Simulation summary

[HSE06-D3(BJ)//r²SCAN+rVV10 with a ωB97M-V cluster correction] Si(001)-(2×1):H surface, apart from the reacting sites, reaction SiH2I2(g) → SiH2I* + I* (dissociative adsorption) at the two atoms of one dimer (bare Si and bare Si), 2.36 nm² supercell (remark: not checked against measurements): adsorption energy before reaction (negative if bound) = -0.81 eV, reaction energy from separated reactants to product = -2.94 eV
[r²SCAN+rVV10] H-terminated Si(001)-(2×1), reaction GaCl3(g) + H* → GaCl2* + HCl(g) (exchange with a surface group; the two bonds swap partners) at a surface Ge atom next to Si, 2.36 nm² supercell (remark: not checked against measurements): adsorption energy before reaction (negative if bound) = -0.72 eV, reaction energy after desorption of the gaseous product, relative to the separated reactants = 0.05 eV, energy of the adsorbed products relative to the separated reactants, before desorption = -0.35 eV, desorption energy of the gaseous product = 0.40 eV
[rev-vdW-DF2//r²SCAN+rVV10] amorphous SiO2 with 4.1 F per nm², etch step (*O)2SiF2 + H2O(g) → (*O)SiF2(OH) + *OH (H2O breaking the Si-O back bond), at the Si that starts bonded to F at 1.56, F at 1.58, O at 1.60 and O at 1.61 Å, whose 1.61 Å bond breaks, 1.45 nm² cell (remark: not checked against measurements; one patch of a glass that a learned potential made; one site of one small amorphous model; the surface is metastable, as it has a lower form): reactant adsorption energy (negative if bound) = -0.31 eV, product energy relative to the separated reactants = -0.04 eV, energy change on forming the product from the separated reactants at the most favourable site identified = -0.30 eV